According to MACE-MPA-0 (machine-learned potential), ordered CaZn₀.₅Cd₀.₅As (P2/m) has a VRH shear modulus G of 18.90 GPa, an E_VRH of 49.68 GPa, a largest normal-mode wavenumber at the simulation cell's Brillouin-zone center of 192.2 cm⁻¹, a Poisson's ratio from the Hill-averaged bulk and shear moduli of 0.314, a longitudinal acoustic velocity (polycrystalline average) of 3.924 km s⁻¹ and a transverse elastic wave velocity in the polycrystal of 2.042 km s⁻¹. At the PET-OMAD-S (machine-learned potential) level, ordered Cd₀.₂Zn₀.₈Se₀.₈Te₀.₂ (I-4m2) shows a VRH shear modulus G of 23.39 GPa, an E_VRH of 61.71 GPa, a C11 of 94.89 GPa, a C12 of 28.01 GPa, a C13 of 47.31 GPa and a C33 of 76.43 GPa. According to PET-OMat-S (machine-learned potential), Ag2Cd3HgAl2S8 (Pm) has a VRH shear modulus G of 15.54 GPa, an E_VRH of 42.19 GPa, a largest normal-mode wavenumber at the simulation cell's Brillouin-zone center of 406.6 cm⁻¹, a ΔE_mix vs. Ama2 AgCd₂AlS₄ and Ama2 AgHg₂AlS₄ of -1.849 meV per atom, a Poisson's ratio from the Hill-averaged bulk and shear moduli of 0.357 and a longitudinal acoustic velocity (polycrystalline average) of 3.907 km s⁻¹. According to MACE-MPA-0 (machine-learned potential), Pt₃Hf₂Mg₂ (R-3m) has a VRH shear modulus G of 40.24 GPa, an E_VRH of 107.3 GPa, a C11 of 186.7 GPa, a C12 of 110.7 GPa, a C13 of 64.12 GPa and a C33 of 142.4 GPa. According to MACE-MPA-0 (machine-learned potential), Rh₄CoRuMoTa (Amm2) has a VRH shear modulus G of 131.4 GPa, an E_VRH of 342.0 GPa, a largest normal-mode wavenumber at the simulation cell's Brillouin-zone center of 235.1 cm⁻¹, a ΔE_mix vs. Amm2 TaMoRuCo₅ and Amm2 TaMoRuRh₅ of 6.169 meV per atom, a Poisson's ratio from the Hill-averaged bulk and shear moduli of 0.302 and a longitudinal acoustic velocity (polycrystalline average) of 6.105 km s⁻¹. According to PET-MAD-S 1.6 (machine-learned potential), Ru2ZnAl3 (P4/mmm) has a VRH shear modulus G of 97.59 GPa, an E_VRH of 241.7 GPa, a C11 of 259.2 GPa, a C12 of 115.3 GPa, a C13 of 91.43 GPa and a C33 of 269.8 GPa. At the PET-OMat-S (machine-learned potential) level, Fe₂CrMn₅Mo₄ (C2/m) shows a VRH shear modulus G of 91.60 GPa, an E_VRH of 242.8 GPa, a largest normal-mode wavenumber at the simulation cell's Brillouin-zone center of 343.2 cm⁻¹, a Poisson's ratio from the Hill-averaged bulk and shear moduli of 0.325, a longitudinal acoustic velocity (polycrystalline average) of 6.202 km s⁻¹ and a transverse elastic wave velocity in the polycrystal of 3.156 km s⁻¹. According to rVV10, Ge2PtSe2Te2 (C2/m) has a VRH shear modulus G of 20.32 GPa, an E_VRH of 51.22 GPa and a Poisson's ratio from the Hill-averaged bulk and shear moduli of 0.260. At the N12 level, ZnHg2SSe2 (Cmc21) shows a VRH shear modulus G of 19.44 GPa, an E_VRH of 52.12 GPa, a largest normal-mode wavenumber at the simulation cell's Brillouin-zone center of 300.3 cm⁻¹, a Poisson's ratio from the Hill-averaged bulk and shear moduli of 0.340, a longitudinal acoustic velocity (polycrystalline average) of 3.366 km s⁻¹ and a transverse elastic wave velocity in the polycrystal of 1.656 km s⁻¹. At the SevenNet-l3i5 (machine-learned potential) level, Ta4ZnGaC2 (P-6m2) shows a VRH shear modulus G of 80.79 GPa, an E_VRH of 212.7 GPa, a C11 of 265.0 GPa, a C12 of 129.2 GPa, a C13 of 156.8 GPa and a C33 of 342.9 GPa. According to MACE-MPA-0 (machine-learned potential), Mn₄CaGe₆ (I-42m) has a VRH shear modulus G of 56.01 GPa, an E_VRH of 139.9 GPa, a C11 of 177.7 GPa, a C12 of 36.43 GPa, a C13 of 53.10 GPa and a C33 of 200.4 GPa. According to MACE-MPA-0 (machine-learned potential), Ru4CoAl5 (P4/mmm) has a VRH shear modulus G of 118.3 GPa, an E_VRH of 293.7 GPa, a C11 of 343.1 GPa, a C12 of 110.4 GPa, a C13 of 110.4 GPa and a C33 of 353.6 GPa. According to PET-MAD-S 1.6 (machine-learned potential), CuCsFr₃Br₃ (Amm2) has a VRH shear modulus G of 3.17 GPa, an E_VRH of 8.56 GPa, a largest normal-mode wavenumber at the simulation cell's Brillouin-zone center of 78.39 cm⁻¹, a ΔE_mix vs. Cmmm Fr₄CuBr₃ and Cmmm Cs₄CuBr₃ of 7.252 meV per atom, a Poisson's ratio from the Hill-averaged bulk and shear moduli of 0.351 and a longitudinal acoustic velocity (polycrystalline average) of 1.722 km s⁻¹. At the PET-OMAD-S (machine-learned potential) level, Sn₂In₂AgCuSe₈ (Imm2) shows a VRH shear modulus G of 19.29 GPa, an E_VRH of 52.34 GPa, a largest normal-mode wavenumber at the simulation cell's Brillouin-zone center of 225.3 cm⁻¹, a ΔE_mix vs. Imma CuInSnSe₄ and Imma AgInSnSe₄ of 6.909 meV per atom, a Poisson's ratio from the Hill-averaged bulk and shear moduli of 0.357 and a longitudinal acoustic velocity (polycrystalline average) of 3.761 km s⁻¹. At the SevenNet-0 (machine-learned potential) level, ordered AgGaSe₁.₇₅S₀.₂₅ (P1) shows a VRH shear modulus G of 13.62 GPa, an E_VRH of 37.25 GPa, a largest normal-mode wavenumber at the simulation cell's Brillouin-zone center of 295.0 cm⁻¹, a ΔE_mix vs. Pna21 AgGaS₂ and Pna21 AgGaSe₂ of 0.879 meV per atom, a Poisson's ratio from the Hill-averaged bulk and shear moduli of 0.367 and a longitudinal acoustic velocity (polycrystalline average) of 3.501 km s⁻¹. According to PET-OMat-S (machine-learned potential), ordered CsNaSe₀.₅Te₀.₅ (P4mm) has a VRH shear modulus G of 8.35 GPa, an E_VRH of 21.15 GPa, a C11 of 30.36 GPa, a C12 of 4.34 GPa, a C13 of 10.92 GPa and a C33 of 23.10 GPa.